Computed values

According to HSE06 hybrid DFT, C on Si's site in α-quartz SiO2 in P3221 (charge +1, spin 1/2, about C1 symmetry, nucleus: Si with 4 O at 1.61 to 1.62 Å, 3.49 Å from the atom with the most spin) has a net spin within the atom's Voronoi cell of 0.000 electrons. According to r²SCAN ΔSCF on r²SCAN+rVV10 geometries, a C atom (bonded to H and 2 N, and to W of the surface) of intact adsorbed imidazole on bare W(110) slab (coverage 0.88 per nm²) (remark: not checked against measurements) has a core-level C 1s binding-energy shift (relative to C bonded to H and 2 N in gaseous imidazole, after adding the adsorbate-free surface's work function) of -1.80 eV, an initial-state part of the C 1s shift (relative to C bonded to H and 2 N in gaseous imidazole, after adding the adsorbate-free surface's work function) of 1.25 eV and a final-state (screening) part of the C 1s shift (relative to C bonded to H and 2 N in gaseous imidazole, after adding the adsorbate-free surface's work function) of -3.05 eV. At the r²SCAN with a full core hole level, an O atom (neighbours In at 2.19 Å (which has 4 O), In at 2.20 Å (5 O), In at 2.21 Å (6 O), In at 2.24 Å (5 O); 2.76 Å from the defect) at an O vacancy (charge 0; the missing O was bonded to 2 In and 1 Ga; nearest metals Ga at 1.7 Å, In at 1.9 Å, In at 2.0 Å, Ga at 3.7 Å and In at 3.7 Å) in amorphous indium gallium oxide with an atomic In:Ga ratio of 1:1 (1 eV broadening, energy scale calibrated to ZnO's measured peak) (remark: such values missed their lab check; a learned potential made the glass; the structure isn't a minimum in HSE06) shows an O K-edge absorption threshold (taken at a cross-section of 0.25 Mb) of 531.09 eV, an O K-edge absorption centroid position in the 528–548 eV window of 538.18 eV, a position of the 1st of 3 absorption peaks at the O K edge of 532.3 eV, a hν at the 2nd of 3 O K-edge absorption maxima of 535.9 eV and an energy of the 3rd of 3 peaks in the O K-edge XAS spectrum of 539.3 eV. According to r²SCAN-D4/SMD//B3LYP-D4 with no outer waters, TaO(OH)3(H2O)2 + C10H16N2O8 = Ta(C10H12N2O8)(OH)(H2O) + 4 H2O (aqueous) (ligand, in any protonation state: ethylenediaminetetraacetate) (remark: not checked against measurements, and ωB97M-V/SMD's mean absolute error on binding constants is 8.1 log units) has a log10 equilibrium constant (25 °C) of 17.6. According to ωB97X-D3(BJ), gaseous Al(C5Me5)Me⁻ (singlet, rearranged, anion of: methyl(pentamethylcyclopentadienyl)aluminium) has a shortest Al–C distance of 2.060 Å. According to harmonic transition-state theory on r²SCAN+rVV10//rev-vdW-DF2, hydrogen transfer from adsorbed SiH2N(C(CH3)(NCH3))(CH3) to the Cu(111) surface leaving adsorbed SiHN(C(CH3)(NCH3))(CH3) (remark: the same calculation in rev-vdW-DF2 missed its lab check on barriers) has a log10 kf(200 °C) in s⁻¹ of 8.9, a log10 kf(300 °C) in s⁻¹ of 9.7, a log10 kf(400 °C) in s⁻¹ of 10.2 and a log10 of the reverse rate constant in s⁻¹ at 300 °C, per site at unit coverages of 10.9. At the ωB97M-V/SMD//B3LYP-D4 with 12 explicit outer waters level, H⁺ dissociation from aqueous [TeOF3(OH)2]⁻ to form [TeO2F3(OH)]²⁻ (remark: this method missed its lab check; the method's mean absolute error on like measurements is 1.6 log units) shows an acid dissociation exponent at 25 °C of 6.1 and a ΔrG⦵(25 °C) of 35.0 kJ/mol. At the harmonic transition-state theory on RPBE//rev-vdW-DF2 level, the dissociation step CH3NC(ad) → CH3(ad) + CN(ad) on β-Mo2N(001) with mixed Mo/N termination shows a log10 kf(200 °C) in s⁻¹ of -1.6, a log10 kf(300 °C) in s⁻¹ of 1.0, a log10 kf(400 °C) in s⁻¹ of 2.8 and a log10 of the reverse rate constant in s⁻¹ at 300 °C, per site at unit coverages of -1.0. At the RPBE//r²SCAN+rVV10 level, the reaction Zr(NH3)* + 4 F* → Zr vacancy + ZrF4(NH3)(g) at a top Zr atom (originally bonded to already come out onto the surface, 6.4 Å from its site, and has 6 F) on fluorinated monoclinic ZrO2(-111) surface at a F coverage of 18.0 nm⁻² (in a rebuilt form of the surface, 1.33 nm² cell) (remark: not checked against measurements; includes a rearrangement of the surface; the surface has many rebuilt forms, and lower ones may exist; the surface is metastable, as it has a lower form) shows an energy required for desorption of the etch product of -0.21 eV. At the ωB97M-V//r²SCAN+rVV10 level, the reaction Si2H6(g) + H* → SiH3* + SiH4(g) (exchange with a surface group; the molecule's Si atom gives one of its own H atoms to the leaving group, and takes the surface's) at a surface Si atom on H-covered Si(111) (1.15 nm² cell) (remark: not checked against measurements; a higher saddle may lie on the way) shows a transition-state energy relative to the adsorbed state of 1.73 eV, a transition state energy with respect to the isolated reactants of 1.46 eV, an energy barrier of the reverse surface reaction, from adsorbed products of 1.98 eV and an overall energy barrier including desorption (largest rise from any state to a later one) of 1.73 eV. According to a collision-limit estimate on CCSD(T)//PBE0-D3(BJ), the gas-phase reaction SnCl3(NC4H8) → SnCl3 + NC4H8 (NC4H8: pyrrolidino) (remark: not checked against measurements) has a log10 of the upper limit to the high-pressure-limit rate constant (s⁻¹) at 200 °C of -8.4, a log10 of the upper limit to the high-pressure-limit rate constant (s⁻¹) at 300 °C of -3.4 and a log10 of the upper limit to the high-pressure-limit rate constant (s⁻¹) at 400 °C of 0.0. At the rev-vdW-DF2 level, subsurface interstitial N under the Si-terminated IrSi(011) surface (axes b < a < c, 1.3 N atoms/nm², most stable site 2.15 to 4.3 Å deep) (remark: a whole plane shifted sideways, so it may depend on the slab's size) shows a largest shift in a host atom's position of 0.71 Å and a host deformation energy of 1.35 eV. According to DD-PBE0 on r²SCAN+rVV10 geometries, perovskite SrTiO3 with 1 Al for Ti and 1 F for O in 8 formula units (lowest arrangement found, stress-free, space group P1) (remark: not checked against measurements; its symmetry isn't settled) has a theoretical electronic band gap of 3.37 eV. At the LAK on r²SCAN geometries level, an In atom (neighbours O at 2.09, 2.14, 2.17, 2.19, 2.22 and 2.50 Å; nearest metal Zn at 2.96 Å; 4.31 Å from the defect) at an O vacancy holding one H (charge 0; as H on metal; the missing O was bonded to 3 In and 1 Ga; nearest metals Ga at 1.9 Å, In at 2.3 Å, In at 2.5 Å, In at 2.8 Å and In at 2.9 Å) in low-density amorphous InGaZnO4 (5.53 g/cm³) (remark: not checked against measurements; a learned potential made the glass; the isotropic part lacks core polarization; this form is never the stable one in HSE06) shows a ¹¹⁵In isotropic hyperfine coupling constant of 31.3 MHz, a smallest-magnitude eigenvalue of the In-115 hyperfine matrix of 29.1 MHz, a second-strongest principal hyperfine coupling to the indium-115 nucleus of 29.2 MHz and an A_max(¹¹⁵In) (hyperfine principal value of largest magnitude) of 35.5 MHz. According to PBEsol + Boltzmann transport with a constant relaxation time, Pd7Se2 in P21/c (r2SCAN structure, axes b < a < c) (remark: the same calculation in r2SCAN missed its lab check on Hall coefficients for a constant mean free path; the mean Hall coefficient's sign depends on the scattering that is assumed) has a direction-averaged ordinary low-field Hall coefficient RH at 295 K (negative for electrons) of 2.17 ×10⁻¹⁰ m³/C. At the LC-ωPBE-D3(BJ)/SMD//B3LYP-D4 with no outer waters level, the binding of the C2H2N3⁻ anion to [Pb(H2O)6]²⁺ yielding [Pb(C2H2N3)(H2O)3]⁺ + 3 H2O in water (ligand, in any protonation state: 1,2,4-triazole) (remark: the same calculation in ωB97M-V/SMD missed its lab check; the method's mean absolute error on like measurements is 8.8 log units) shows a lg K for complex formation at 25 °C of 11.6.